DFT results

We ran hybrid DFT (HSE06) on a neutral Al-on-Sc antisite (8-fold site) in Sc4Ag2ZnAl in R-3m (32-atom cell) and found that its density of states within about 0.4 eV of the Fermi level is 0.510 states/eV per atom.
When AgNa2CsO2 in No. 69 is calculated with DFT (PBEsol) (remark: doubtful: it relaxed to a cell whose proportions differ from the given one's by over 8%), the calculated band gap is 1.91 eV.
We ran hybrid DFT (HSE06) on a copper-on-palladium substitution in A15 PdTi3 (1 out of 8) and found that its substitution energy is 1.46 eV.
We ran SevenNet-0 (machine-learned potential) on InScSe2 in No. 160 and found that its volume is 26.3 Å³ per atom.
When CaMnF6 in Fm-3m is calculated with DFT (r2SCAN), the largest spin moment on one atom is 2.755 μB.
We ran hybrid DFT (HSE06) on a neutral vacant magnesium site (next to 1 Ga, 10 Mg and 1 Zn) in GaZnMg14 in No. 187 (48-site supercell, all Δμ = 0 relative to the elemental phases) (remark: doubtful: it includes the strain energy of another functional's geometry) and found that its formation energy is 0.57 eV.
We ran mTASK on the (010) face of NbGdO4 in No. 13 (10.9 Å thick film) and found that its net magnetic moment is 1.17 μB per atom.
We ran DFT (r2SCAN) on BeSiSb2 in No. 122 and found that its mean electron effective mass is 0.31 electron masses.
When a neutral Ca-on-Ag antisite (site 1 of 3) in CaAg6Al6 in C2/m (26-atom cell) is calculated with DFT (r2SCAN), the density of states within about 0.4 eV of the Fermi level is 0.250 states/eV per atom.
When the (0001) surface of Ir in P63/mmc (15.5 Å film) is calculated with hybrid DFT (HSE06), the work function is 5.76 eV. Measurements on Ir (phase not stated) find a work function of 5.4 eV (value at 0 K, vacuum thermionic emission).
When a neutral Cu-on-Si antisite (next to 6 Cu, 2 Hf and 1 Ti) in Hf2TiCu4Si4 in C2/m (33-atom cell) is calculated with HISS, the density of states within about 0.4 eV of the Fermi level is 0.295 states/eV per atom.
When the (101) surface of Ta5Mo2 in I4/mmm (9.6 Å film) is calculated with HSEsol, the density of states within about 0.2 eV of the Fermi level is 0.607 states/eV per atom.
We ran DFT (LDA) on TlLiKSb in No. 160 (remark: doubtful: the gap is so narrow that the bands may be inverted) and found that its mean electron effective mass is 0.27 electron masses.
We ran hybrid DFT (HSE06) on NiBa3Sb2O9 in No. 164 and found that its calculated widest gap near the Fermi level is 2.198 eV, its calculated gap between filled and empty levels is 2.198 eV and its largest spin moment on one atom is 1.777 μB.
We ran HISS on the (100) face of Ga3PtLa in No. 107 (4.3 Å thick film) (remark: doubtful: it includes the strain energy of another functional's geometry) and found that its surface energy is 1.31 J/m².
When B2 AlCo is calculated with DFT (r2SCAN), the density of states within about 0.4 eV of the Fermi level is 0.459 states/eV per atom, the shear modulus (Hill average) is 139.9 GPa, the Young's modulus (Hill average) is 340.3 GPa, the elastic constant C11 is 349.4 GPa, the elastic constant C12 is 124.6 GPa and the elastic constant C44 is 162.0 GPa. Experiment gives it a Young's modulus of 300 GPa (B2, 250 K).
We ran r2SCAN+D3(BJ)-ATM on the (010) face of NbBiO4 in No. 15 (11.2 Å thick film) and found that its electron affinity is 4.51 eV.
When the (11-20) surface of In3Al2N4As in R3m (7.0 Å film) is calculated with DFT (PBEsol), the ionization potential is 4.91 eV.
We ran r2SCAN+D3(BJ)-ATM on the (11-20) surface of Na2TaVSe4 in P-6m2 (6.9 Å film) (remark: doubtful: it includes the strain energy of another functional's geometry) and found that its surface energy is 0.94 J/m².
When Al substituting for Hg in BeHgS2 in R3m (1 in 13) is calculated with DFT (r2SCAN), the lattice constant a is 3.733 Å, the lattice constant c is 19.35 Å, the mean distance from the doped site to its 4 nearest neighbours is 2.263 Å and the change in volume per atom is -0.900 %.
We ran HISS+SOC on the (110) surface of NbNi in P4/mmm (7.6 Å film) and found that its density of states within about 0.2 eV of the Fermi level is 0.876 states/eV per atom.
We ran hybrid DFT (HSE06) on the (100) face of AlCsH2 in No. 63 (14.8 Å thick film) and found that its calculated smallest direct gap is 0.546 eV.
We ran optB88-vdW on a hafnium-on-calcium substitution in Pt9Ca2Sr in No. 12 (1 out of 6) and found that its density of states within about 0.4 eV of the Fermi level is 0.610 states/eV per atom.
When TiTl3OF5 in No. 1 is calculated with DD-RSH-CAM, the calculated widest gap near the Fermi level is 6.149 eV and the calculated gap between filled and empty levels is 6.149 eV.